Crystal  Symmetry  System  measured  Method  Result
BaZn$_2$(AsO$_4$)$_2$  R$\bar{3}$, #148  -  -  DFT (r2SCAN)  mass per unit volume 5.32 g/cc; ΔE vs. competing phases 13 meV/atom; cohesive energy per atom 4.45 eV atom⁻¹
CsAs$_2$S$_3$  Imm2, #44  -  -  r²SCAN+rVV10  mass per unit volume 3.31 g/cc; ΔE vs. competing phases 29 meV/atom; cohesive energy per atom 3.27 eV atom⁻¹
Ra$_2$PO$_2$N$_2$H  Cmc2$_1$, #36  -  -  r²SCAN+rVV10  mass per unit volume 7.23 g/cc; ΔE vs. competing phases 86 meV/atom; cohesive energy per atom 4.81 eV atom⁻¹
PdHf$_8$C$_4$Br$_8$  P3m1, #156  -  -  DFT (PBEsol)  mass per unit volume 8.89 g/cc; ΔE vs. competing phases 139 meV/atom; N(E$_F$) 0.16 per eV per atom
Mn$_4$Co$_4$Ni$_4$GeSi$_3$  P$\bar{4}$3m, #215  -  -  DFT (r2SCAN)  mass per unit volume 7.61 g/cc; ΔE vs. competing phases 43 meV/atom; cohesive energy per atom 4.68 eV atom⁻¹; N(E$_F$) 0.31 per eV per atom
Tl$_3$Si$_{26}$  P$\bar{3}$m1, #164  -  -  r²SCAN+rVV10  mass per unit volume 3.62 g/cc; ΔE vs. competing phases 39 meV/atom; cohesive energy per atom 4.52 eV atom⁻¹; N(E$_F$) 0.05 per eV per atom
Pd$_2$InSe  Fm$\bar{3}$m, #225  -  -  DFT (r2SCAN)  mass per unit volume 9.63 g/cc; cohesive energy per atom 3.53 eV atom⁻¹; N(E$_F$) 0.763 per eV per atom
Na  Im-3m  no spin  Na (Im-3m): cohesive energy = 25.9 kcal/mol; Na (bcc, Im-3m): density = 0.972 g/cm³ (273 K)  DFT (r2SCAN)  mass per unit volume 1.01 g/cc; cohesive energy per atom 1.08 eV atom⁻¹; N(E$_F$) 0.448 per eV per atom
PtSbTe$_4$  P2/m, #10  -  -  r²SCAN+rVV10  mass per unit volume 8.07 g/cc; ΔE vs. competing phases 59 meV/atom; cohesive energy per atom 3.36 eV atom⁻¹; N(E$_F$) 0.39 per eV per atom
matlockite-type strontium fluoride iodide  -  -  -  r²SCAN+rVV10  mass per unit volume 4.90 g/cc; ΔE vs. competing phases -61 meV/atom; cohesive energy per atom 4.60 eV atom⁻¹
TaRePtZn  F$\bar{4}$3m, #216  -  -  DFT (r2SCAN)  mass per unit volume 17.03 g/cc; cohesive energy per atom 5.95 eV atom⁻¹; N(E$_F$) 0.162 per eV per atom
NaSi19C18H15  P1  -  -  DFT (r2SCAN)  mass per unit volume 2.14 g/cc; ΔE vs. competing phases 52 meV/atom; cohesive energy per atom 5.15 eV atom⁻¹